Calculations on CrF3 (Pnma) with r²SCAN+U yield an electron density of states mass of 7.8 m_e, an effective density of conduction states at 300 K of 5.4e+20 per cm³, a distance to the next conduction band of its spin of 0.00 eV, a hole mass of 10 m_e, a hole density of states mass of 13 m_e and an effective density of valence states at 300 K of 1.1e+21 per cm³.